crystal & symmetry & method & volume [Å³/atom] \\
\hline
Br₅ClPb₂Zn & Cm & PET-OMat-S (machine-learned potential) & 35 \\
AlB₆Mg₂ & R-3m & PBEsol & 9 \\